cubic Fe2TiSi (Fm-3m), titanium vacancy (VTi), in the growth that favours it most; r²SCAN with HSE06 band edges; formation energy (EF = Eg/2): 2.49 eV
rhombohedral Tl2Pb(SeO4)2 (0001) (R-3m), Tl termination above 3 O; r²SCAN+rVV10; scalar surface stress ½ Tr f (positive if tensile): 0.2 N/m
Cu3SbSe3 (Pnma), Se on Sb's site, in the growth that favours it most; r²SCAN with HSE06 band edges; formation energy (EF = Eg/2): 1.34 eV
AlN, He_i diffusion, q = 0; RPA+ on r²SCAN's orbitals (remark: this method missed its lab check); Em along [0 0 1]: 1.78 eV